According to r²SCAN+rVV10, Ba₂Ag₂HfSe₅ (space group #12) has a mean Ag Bader volume of 20.8 Å³, a mean Ba Bader volume of 26.1 Å³, a mean Hf Bader volume of 13.9 Å³ and a mean Se Bader volume of 31.1 Å³.
At the r2SCAN level, Ba₂AuSn₃ (space group #69) shows a mean Ba Bader volume of 30.1 Å³, a mean Au Bader volume of 34.0 Å³ and a mean Sn Bader volume of 36.2 Å³.
At the r²SCAN+U level, Ba₂SrCo₂O₆ (space group #166) shows a mean Ba Bader volume of 25.9 Å³, a mean Sr Bader volume of 17.3 Å³, a mean Co Bader volume of 13.6 Å³ and a mean O Bader volume of 16.9 Å³.
According to r²SCAN+rVV10, ZrSeS₂ (space group #11) has a mean Zr Bader volume of 12.6 Å³, a mean Se Bader volume of 26.2 Å³ and a mean S Bader volume of 25.2 Å³.